How well do first-principles methods describe matlockite-type PbBrF?

Lattice constant a: calculated: DFT (PBEsol) 4.145 Å; DFT-LDA 4.102 Å; r2SCAN+rVV10 4.17 Å; PBE+D3 4.189 Å; DFT (PBE) 4.156 Å; r2SCAN0 4.167 Å; rVV10 4.232 Å; vdW-DF3-opt2 4.187 Å; HSEsol 4.136 Å; PBE0 4.163 Å; OFR2 4.146 Å; HSE06 hybrid DFT 4.152 Å; revPBE+D3 4.202 Å; r2SCAN meta-GGA 4.177 Å | lab: 4.18 Å (PbFCl type); 4.19 Å (E0_1 type); 4.188 Å (tetragonal)